We ran PBE+U on K<sub>3</sub>VB<sub>2</sub>O<sub>6</sub> (Pnnm) and found that its lattice constant a is 6.628 Å, its lattice constant b is 9.099 Å and its lattice constant c is 5.312 Å.